DFT results

According to a collision-limit estimate on PBE0-D3(BJ), the gas-phase reaction Si(SH)4 → Si(SH)3 + SH (remark: not checked against measurements) has a log10 of an upper bound on the high-pressure rate constant in s⁻¹ (200 °C) of -20.5, a log10 of an upper bound on the high-pressure rate constant in s⁻¹ (300 °C) of -13.7 and a log10 of an upper bound on the high-pressure rate constant in s⁻¹ (400 °C) of -9.0.
At the a collision-limit estimate on r2SCAN-D4//PBE0-D3(BJ) level, the gas-phase reaction WEt6 → WEt5 + Et (remark: not checked against measurements) shows a log10 of an upper bound on the high-pressure rate constant in s⁻¹ (200 °C) of 10.2 and a log10 of an upper bound on the high-pressure rate constant in s⁻¹ (300 °C) of 12.2.
According to a collision-limit estimate on PBE0-D3(BJ), the gas-phase reaction Cr(PF3)6 → Cr(PF3)5 + PF3 (remark: not checked against measurements) has a log10 of an upper bound on the high-pressure rate constant in s⁻¹ (200 °C) of -0.6, a log10 of an upper bound on the high-pressure rate constant in s⁻¹ (300 °C) of 3.3 and a log10 of an upper bound on the high-pressure rate constant in s⁻¹ (400 °C) of 6.0.
At the a collision-limit estimate on ωB97M(2)//PBE0-D3(BJ) level, the gas-phase reaction MoF2 → MoF + F (remark: not checked against measurements) shows a log10 of an upper bound on the high-pressure rate constant in s⁻¹ (200 °C) of -40.7, a log10 of an upper bound on the high-pressure rate constant in s⁻¹ (300 °C) of -30.9 and a log10 of an upper bound on the high-pressure rate constant in s⁻¹ (400 °C) of -23.9.
According to a collision-limit estimate on r2SCAN-D4//PBE0-D3(BJ), the gas-phase reaction Cu(acac)(PEt3) → Cu(acac) + PEt3 (acac: acetylacetonato) (remark: not checked against measurements) has a log10 of an upper bound on the high-pressure rate constant in s⁻¹ (200 °C) of -4.9, a log10 of an upper bound on the high-pressure rate constant in s⁻¹ (300 °C) of -0.8 and a log10 of an upper bound on the high-pressure rate constant in s⁻¹ (400 °C) of 2.1.
According to a collision-limit estimate on PBE0-D3(BJ), the gas-phase reaction Ga(NCO)3 → Ga(NCO)2 + NCO (remark: not checked against measurements) has a log10 of an upper bound on the high-pressure rate constant in s⁻¹ (200 °C) of -25.6, a log10 of an upper bound on the high-pressure rate constant in s⁻¹ (300 °C) of -17.8 and a log10 of an upper bound on the high-pressure rate constant in s⁻¹ (400 °C) of -12.3.
At the a collision-limit estimate on ωB97M-V//PBE0-D3(BJ) level, the gas-phase reaction TiCl3(StBu) → TiCl3 + StBu (remark: not checked against measurements; unsure, as CCSD(T) disagrees) shows a log10 of an upper bound on the high-pressure rate constant in s⁻¹ (200 °C) of -7.4, a log10 of an upper bound on the high-pressure rate constant in s⁻¹ (300 °C) of -2.7 and a log10 of an upper bound on the high-pressure rate constant in s⁻¹ (400 °C) of 0.5.
At the a collision-limit estimate on PBE0-D3(BJ) level, the gas-phase reaction Pt(CO)3(PH3) → Pt(CO)2(PH3) + CO (remark: not checked against measurements) shows a log10 of an upper bound on the high-pressure rate constant in s⁻¹ (200 °C) of 10.8 and a log10 of an upper bound on the high-pressure rate constant in s⁻¹ (300 °C) of 12.2.
At the a collision-limit estimate on CCSD(T)//PBE0-D3(BJ) level, the gas-phase reaction Si(tBu)(NMe2)3 → Si(NMe2)3 + tBu (remark: not checked against measurements) shows a log10 of an upper bound on the high-pressure rate constant in s⁻¹ (200 °C) of -15.6, a log10 of an upper bound on the high-pressure rate constant in s⁻¹ (300 °C) of -9.2 and a log10 of an upper bound on the high-pressure rate constant in s⁻¹ (400 °C) of -4.8.
According to a collision-limit estimate on r2SCAN-D4//PBE0-D3(BJ), the gas-phase reaction SiF3(NC4H8) → SiF3 + NC4H8 (NC4H8: pyrrolidino) (remark: not checked against measurements) has a log10 of an upper bound on the high-pressure rate constant in s⁻¹ (200 °C) of -25.0, a log10 of an upper bound on the high-pressure rate constant in s⁻¹ (300 °C) of -17.2 and a log10 of an upper bound on the high-pressure rate constant in s⁻¹ (400 °C) of -11.8.
At the a collision-limit estimate on ωB97M-V//PBE0-D3(BJ) level, the gas-phase reaction Sc(SH)3 → Sc(SH)2 + SH (remark: not checked against measurements) shows a log10 of an upper bound on the high-pressure rate constant in s⁻¹ (200 °C) of -23.6, a log10 of an upper bound on the high-pressure rate constant in s⁻¹ (300 °C) of -16.4 and a log10 of an upper bound on the high-pressure rate constant in s⁻¹ (400 °C) of -11.3.
At the a collision-limit estimate on ωB97M-V//PBE0-D3(BJ) level, the gas-phase reaction Sn(dmamp)2 → Sn(dmamp) + dmamp (dmamp: 1-dimethylamino-2-methyl-2-propoxo) (remark: not checked against measurements) shows a log10 of an upper bound on the high-pressure rate constant in s⁻¹ (200 °C) of -21.9, a log10 of an upper bound on the high-pressure rate constant in s⁻¹ (300 °C) of -14.3 and a log10 of an upper bound on the high-pressure rate constant in s⁻¹ (400 °C) of -8.9.
According to a collision-limit estimate on ωB97M-V//PBE0-D3(BJ), the gas-phase reaction GeH2Et2 → GeH2Et + Et (remark: not checked against measurements) has a log10 of an upper bound on the high-pressure rate constant in s⁻¹ (200 °C) of -14.1, a log10 of an upper bound on the high-pressure rate constant in s⁻¹ (300 °C) of -8.1 and a log10 of an upper bound on the high-pressure rate constant in s⁻¹ (400 °C) of -3.9.
According to a collision-limit estimate on ωB97M-V//PBE0-D3(BJ), the gas-phase reaction Zr(SiH3)Cl3 → ZrCl3 + SiH3 (remark: not checked against measurements) has a log10 of an upper bound on the high-pressure rate constant in s⁻¹ (200 °C) of -7.1, a log10 of an upper bound on the high-pressure rate constant in s⁻¹ (300 °C) of -2.8 and a log10 of an upper bound on the high-pressure rate constant in s⁻¹ (400 °C) of 0.3.
According to a collision-limit estimate on ωB97M(2)//PBE0-D3(BJ), the gas-phase reaction Ge(CH2tBu)Cl3 → GeCl3 + CH2tBu (remark: not checked against measurements) has a log10 of an upper bound on the high-pressure rate constant in s⁻¹ (200 °C) of -16.2, a log10 of an upper bound on the high-pressure rate constant in s⁻¹ (300 °C) of -9.8 and a log10 of an upper bound on the high-pressure rate constant in s⁻¹ (400 °C) of -5.3.
At the a collision-limit estimate on r2SCAN-D4//PBE0-D3(BJ) level, the gas-phase reaction [In(OiPr)]2 → 2 In(OiPr) (remark: not checked against measurements) shows a log10 of an upper bound on the high-pressure rate constant in s⁻¹ (200 °C) of 2.6, a log10 of an upper bound on the high-pressure rate constant in s⁻¹ (300 °C) of 5.6 and a log10 of an upper bound on the high-pressure rate constant in s⁻¹ (400 °C) of 7.8.